DFT results

1. V2Al3Zn3 [C222]: MACE-MPA-0 (machine-learned potential) (remark: doubtful: the cell and its end members may not have kept one structure) mixing enthalpy with respect to I4/mmm VAl3 and I4/mmm VZn3 -42.41 meV per atom